crystal, case, functional, remark, "formation energy, charge state 0 [eV]", "formation energy, charge state -1 [eV]"
interstitial H near the interface of amorphous Al2O3 on ZnO(11-20), "0.8 Å into the ZnO from interface 1, bonded to 1 O at charge +1, bonded to 2 Zn at charge -1, Fermi level at the VBM of ZnO, against H2 molecules", r2SCAN meta-GGA, one site in one model; not checked against measurements, 2.62, 3.09